## RhPdGa (space group Pnma, No. 62)
r²SCAN results
theoretical Eg: 0.0 eV

## RbZnAs (space group P63/mmc)
r2SCAN+rVV10 results
theoretical Eg: 0.7 eV

## CuFeSeS (space group Pna2₁, No. 33)
r²SCAN results
theoretical Eg: 0.4 eV

## Ba₃Pb₄Te₅Se₂ (space group R3̄m, No. 166)
HSE06 results
theoretical Eg: 1.5 eV

## CsRb₄AuAs₂ (space group R3̄m, No. 166)
HSE06 results
theoretical Eg: 1.5 eV

## Ag₂P₃ (space group C2/m, No. 12)
HSE06 results
theoretical Eg: 1.0 eV

## tripotassium hexafluoroaluminate (space group I4/m, No. 87)
HSE06 results
theoretical Eg: 8.7 eV

## RbAuBr₃ (space group C2/m, No. 12)
r2SCAN+rVV10 results
theoretical Eg: 0.4 eV

## TlCdICl₂ (space group C2/c, No. 15)
HSE06 results
theoretical Eg: 2.4 eV

## HfBO (space group P3̄m1, No. 164)
r2SCAN+rVV10 results
theoretical Eg: 0.0 eV

## CsMn₂F₆ (space group Imma, No. 74)
r2SCAN+U results
theoretical Eg: 0.2 eV

## ZrPtC (space group F4̄3m, No. 216)
HSE06 results
theoretical Eg: 0.0 eV

## Bi5Al3Br12 (space group R32)
r2SCAN+D4 results
theoretical Eg: 1.9 eV

## ZnHfN₂ (space group P3m1, No. 156)
DD-r2SCANH with spin-orbit coupling results
theoretical Eg: 3.5 eV

## RbKP2O6 (space group C2)
HSE06 results
theoretical Eg: 7.1 eV

## KMg2Cd2P3 (space group R-3m)
HSE06 results
theoretical Eg: 1.0 eV

## Ba2OIBr (space group Ima2)
HSE06 results
theoretical Eg: 4.2 eV

## Be5(BF4)2F8 (space group C2)
DD-r2SCANH results
theoretical Eg: 14.8 eV

## Ce₂Ru₂In (space group P4/mbm, No. 127), no spin
r²SCAN results
theoretical Eg: 0.0 eV

## TlAsTeO6 (space group P312)
HSE06 results
theoretical Eg: 3.2 eV

## chalcopyrite Ga₂SbAs
r²SCAN results
theoretical Eg: 0.6 eV
experimental value: GaAs0.5Sb0.5 (alloy, F-43m): band gap 0.81 eV

## Cs₂Si₂S₅ (space group I4̄2m, No. 121)
HSE06 results
theoretical Eg: 3.9 eV

## MgInPTe (space group Cc, No. 9)
HSEsol results
theoretical Eg: 2.2 eV

## hexagonal GST147 (space group P3̄m1, No. 164)
HSE06 results
theoretical Eg: 0.4 eV
experimental value: GeSb4Te7 (amorphous): optical gap 0.5 eV (film, optical transmission)